Computed values

DFT (r2SCAN) run on trigonal FeO8RbS2 (space group P-3), neutral V_O center (4-fold site), vs. pure elements, 36 atoms/cell (remark: not the ground state) finished: defect formation energy = 2.7 eV
DFT-PBEsol run on Ga5Al3As4Sb4 (space group Cm), neutral As-on-Sb antisite (site 3 of 4), 32-atom cell, from the pure elements finished: defect formation energy = -0.5 eV
DFT-PBEsol run on Ba3Hf2ZrO9 (space group P-3m1), neutral Ba vacancy (site 2 of 2), 45-atom cell, from the pure elements finished: defect formation energy = 8.7 eV
PET-OMat-S (machine-learned potential) run on rhombohedral As3Ga4In3P4 (space group R3m), neutral In_As center (next to 1 Ga and 3 In), vs. pure elements, 42 atoms/cell finished: defect formation energy = 2.0 eV